First-principles data

| formula | method | remark | result |
|---|---|---|---|
| Co diffusion along the Σ7 (0001) twist grain boundary in hcp Ru | r2SCAN meta-GGA | this method missed its lab check | Q along [3-1-20] (formation + migration) 3.45 eV; Q along [-15-40] (formation + migration) 3.45 eV; change in diffusion activation energy from bulk to boundary (direction of lowest activation energy) -1.35 eV; Qgb − Qv + E_seg (minimum over directions, E_seg < 0 for segregation) -1.68 eV |
| the reaction MoO2Br2* + SiI3* → MoO2Br* + SiBrI3* on Mo/Si-terminated tetragonal MoSi2(110) | optB88-vdW//rev-vdW-DF2 | the same calculation in rev-vdW-DF2 missed its lab check; a much lower path may exist | ΔE‡ from the separately adsorbed reactants 1.24 eV |